DFT results

monoclinic Ag$_4$NiIn$_3$ (P2/m) by DFT (PBEsol) -> volume 17.9 Å³/atom
HgSnSeTe (P4/mmm) by DFT-LDA -> theoretical band gap 0.00 eV
triclinic C$_9$H$_5$N (P-1), at 0.5 GPa by rVV10 (remark: without LO-TO splitting) -> top optical phonon 3133 cm-1
cubic Sr$_2$SnPtO$_6$ (Fm-3m) by HSE06 hybrid DFT (remark: doubtful: it includes the strain energy of another functional's geometry) -> energy of formation -1.87 eV/atom